We ran r2SCAN with HSE06 band edges on a Pt/InGaP2(110) Schottky junction (remark: this method failed a lab check: a barrier's change between two contacts on one III–V crystal; this method failed a lab check: a barrier's change between two nitrides or other such compounds on Si or Ge) and found that its n-type Schottky barrier height is 0.99 eV and its p-type Schottky barrier height is 0.74 eV.
We ran r2SCAN+rVV10 with HSE06 band edges on R-3m PtCoO2(01-12) on Pn-3m Cu2O(110) (remark: this method failed a lab check: a barrier's change between two metals on one substrate) and found that its n-type Schottky barrier height is 1.11 eV and its p-type Schottky barrier height is 0.84 eV.